DFT results

With DFT-HSE06, we obtain for interstitial B in monoclinic HfO2 [P21/c] (charge +2, spin 1/2, about C1 symmetry, nucleus: Hf with 7 O at 2.05 to 2.27 Å, 2.91 Å from the atom with the most spin) (remark: this charge is never the stable one; the isotropic part lacks core polarization) an isotropic component of the ¹⁷⁷Hf hyperfine tensor of 21.5 MHz and an axial part (A∥ − A_iso)/2 of the ¹⁷⁷Hf hyperfine tensor of 5.77 MHz.